Computed values

With r²SCAN+rVV10, we obtain for SrPtSb (P-6m2) a mean Bader basin volume (Sr) of 19.3 Å³, a mean Bader basin volume (Pt) of 30.6 Å³ and a mean Bader basin volume (Sb) of 30.0 Å³.
With r²SCAN, we obtain for TiPdAu4 (C2/m) a mean Bader basin volume (Ti) of 10.0 Å³, a mean Bader basin volume (Pd) of 16.0 Å³ and a mean Bader basin volume (Au) of 18.4 Å³.
Calculations on YCoAs2 (P4/nmm) with r²SCAN yield a mean Bader basin volume (Y) of 14.9 Å³, a mean Bader basin volume (Co) of 12.4 Å³ and a mean Bader basin volume (As) of 22.7 Å³.
Calculations on Ag4Au5Ga (P-1) with r²SCAN yield a mean Bader basin volume (Ag) of 15.7 Å³, a mean Bader basin volume (Au) of 19.2 Å³ and a mean Bader basin volume (Ga) of 13.6 Å³.
Calculations on Mn3VSe8 (R-3m) with r²SCAN+rVV10 yield a mean Bader basin volume (Mn) of 10.2 Å³, a mean Bader basin volume (V) of 9.8 Å³ and a mean Bader basin volume (Se) of 27.1 Å³.
With r²SCAN, we obtain for RbZnRhF6 (Imma) a mean Bader basin volume (Rb) of 29.9 Å³, a mean Bader basin volume (Zn) of 8.4 Å³, a mean Bader basin volume (Rh) of 12.1 Å³ and a mean Bader basin volume (F) of 14.5 Å³.
With r²SCAN+rVV10, we obtain for KGaGeS4 (P2_1) a mean Bader basin volume (K) of 22.5 Å³, a mean Bader basin volume (Ga) of 12.3 Å³, a mean Bader basin volume (Ge) of 12.7 Å³ and a mean Bader basin volume (S) of 33.2 Å³.
With r²SCAN+rVV10, we obtain for alpha-titanium phosphate (Ti(HPO4)2·H2O) a mean Bader basin volume (Ti) of 6.7 Å³, a mean Bader basin volume (H) of 1.7 Å³, a mean Bader basin volume (P) of 2.8 Å³ and a mean Bader basin volume (O) of 15.3 Å³.